DFT results

## AgCu₃Ni₆Ca₂ [Imm2], -0.75% strain applied along the [001] axis
SOGGA results
average volume per atom: 14 Å^3/atom

## SeO3 [P-421c]
HSE06+D3(BJ) results
theoretical minimum direct band gap: 4.362 eV

## AgAu [P2₁/m], at the lattice parameters of AuIn
GGA-PBEsol results
theoretical band gap Eg: 0.0 eV

## Ga3AlP2SbAs [P1], at 2 GPa
GGA-PBEsol results
theoretical band gap Eg: 0.3 eV

## Al₅P₂AsSb₂ [Imm2]
r²SCAN results
average volume per atom: 24 Å^3/atom

## GeSi₄ [I4₁/amd]
r²SCAN results
compression modulus: 92 GPa

## Sb₄S₃Se₃, sheet, strained +2% along both in-plane axes
r²SCAN results
remark: doubtful
IP: 5.8 eV

## matlockite-type gadolinium oxychloride, +3% [001] uniaxial strain, lateral dimensions fixed
r²SCAN results
max. atomic spin moment ms: 6.754 μ_B
total energy per atom referenced to zero strain: 2.898 meV atom⁻¹
σ_uniaxial (tensile > 0): 1.932 GPa